First-principles data

formula & space group & case & theory & lowest zone-center optical phonon frequency (negative if imaginary) [1/cm] \\
\hline
BiScO$_3$ (bismuth scandate) & P4mm & pressure: 12 GPa & MACE-MPA-0 (machine-learned potential) & -113.8 \\
half-Heusler TiCoAs & F-43m & at 5 GPa & DFT (PBE) & 259.8 \\